compound, space group, functional, shear sound speed (polycrystalline) [km s⁻¹], Debye characteristic temperature from elastic data [K]
BaSr₃S₄, Cmmm, DFT-PBEsol, 2.840, 309.3
Ca₄PBr₅, C2/m, hybrid DFT (HSE06), 2.026, 212.4
ScSn₂NbO₆, Amm2, DFT-PBEsol, 2.603, 363.1
Co₂PtNiAl₂, P4mm, BEEF-vdW, 2.978, 427.5
K₄Pd₂S₅O, Cm, SevenNet-l3i5 (machine-learned potential), 1.612, 192.5
Ni₃RhSi₈, Pm-3m, PET-OMAD-S (machine-learned potential), 3.285, 461.3
Ba2LiAuO4, P4/mmm, hybrid DFT (HSE06), 2.157, 286.3
Ca4TaNbN6, C2, DFT-PBEsol, 3.340, 450.6